First-principles data

When Zr6Cu7Zn16 [Fm-3m] is calculated with r2SCAN, the ΔE for the lowest-energy site swap of two unlike atoms is 0.11 eV. We ran r2SCAN on In3 Ir2 Sc3 [P-62m] and found that its shear modulus of elasticity is 49 GPa and its modulus of elasticity is 129 GPa. We ran r²SCAN+rVV10 on Cs1 Pr1 Se3 Zn1 [Cmcm] and found that its ΔE for the lowest-energy site swap of two unlike atoms is 2.11 eV. We ran r2SCAN on a dilute Cu impurity in Ta4 W3 [I4/mmm] and found that its solution enthalpy ΔH_sol of copper is 0.41 eV, its dissolution energy of copper at saturation is 0.41 eV, its change in supercell volume due to one Cu atom is -2.9 Å3 and its change in heat of solution ΔH_sol on going from the elemental reference to saturation is 0.00 eV. We ran HSE06 on Bi6 O12 W1 [R-3] and found that its calculated direct band gap is 3.62 eV. When the C15 ZrMo2 (311) surface [Fd-3m] is calculated with the study of adsorption in HSE06+D4 (starting from r²SCAN's structures), the H* adsorption energy ΔE_ads (hybrid DFT, HSE06+D4) is -1.17 eV, the Cl* adsorption energy ΔE_ads (hybrid DFT, HSE06+D4) is -2.99 eV and the HSE06-D4 adsorption energy of H relative to that of Cl is 1.82 eV. We ran r²SCAN+rVV10 on Ga5 P3 Te3 [Pc] and found that its bulk modulus is 59 GPa. We ran r2SCAN on the (10-12) surface of Ti5Si3 [P63/mcm] and found that its surface energy is 2.14 J/m2. We ran optB86b-vdW on Dy1 H2 I1 [R-3m] and found that its formation energy is -0.96 eV/atom. When Hg3 S2 Te1 [C2] is calculated with HSE06, the calculated direct band gap is 1.38 eV and the calculated band gap with SOC is 1.27 eV. When Cu2 Sn1 Te4 Tl2 [Fmm2] is calculated with r²SCANh, the net magnetic moment μ is 0.00 μ_B/atom. We ran RPBE on the Al1 Ir1 O4 (010) surface [Cmmm] and found that its DFT-RPBE OOH adsorption energy is 4.32 eV and its difference in adsorption energies ΔΔE_ads(OH − OOH) at the RPBE level is -3.053 eV. We ran r2SCAN on neutral Va_{C} in ordered Hf0.25Ti0.75C [R-3m] (C-rich) and found that its defect formation energy is 0.76 eV. When Ba4 Lu6 O13 [Iba2] is calculated with the study of doping limits (r²SCAN, against HSE06's band edges), the p-type doping limit relative to the valence band maximum is 0.39 eV and the minimum of the electron and hole doping limits is 0.39 eV. When Zn3In2Se6 [P3m1] is calculated with r²SCAN+rVV10, the formation energy is -0.70 eV/atom. We ran r2SCAN on As8 Br1 F47 In8 [P1] and found that its density is 4.11 g/cm³, its energy relative to the most stable decomposition products is 295 meV/atom and its cohesive energy Ec is 3.50 eV/atom. When CaPdBi2 [P4/nmm] is calculated with r2SCAN, the density is 8.92 g/cm³, the energy relative to the most stable decomposition products is 26 meV/atom, the cohesive energy Ec is 3.29 eV/atom and the total DOS at the Fermi energy is 0.47 per eV per atom. When Bi2 Se6 Sn3 [R-3m] is calculated with r2SCAN, the atomic volume is 28.7 Å³ per atom. We ran r2SCAN on the (112) surface of DyCu2Ge2 [I4/mmm] and found that its surface energy is 1.31 J/m2. When the Ca1 Hg2 (10-11) surface [P6/mmm] is calculated with r²SCAN+rVV10, the surface energy is 0.79 J/m2. We ran r2SCAN on PbMgGa2N4 [I-42m] and found that its net magnetic moment μ is 0.00 μ_B/atom. When TaMo [Cmmm] is calculated with r²SCAN+rVV10, the formation energy is -0.11 eV/atom. We ran r2SCAN on the (101) surface of Ta2OsB2 [P4/mnc] and found that its surface energy is 2.81 J/m2. We ran HSE06+D3 on Cu1 In1 S1 Te1 [I212121] and found that its calculated direct band gap is 1.01 eV, its calculated band gap with SOC is 0.87 eV, its density is 5.71 g/cm³ and its energy relative to the most stable decomposition products is 44 meV/atom.